| compound | space group | method | result |
|---|---|---|---|
| SrB2O3F2 | P2_1 | an optimally tuned hybrid (PBE-based, with a spin-orbit correction) | computed Eg,dir − Eg,fund (OT hybrid functional) 0.56 eV |
| VO | P6_3/mmc | HSE06+D3 | computed bandgap 3.24 eV |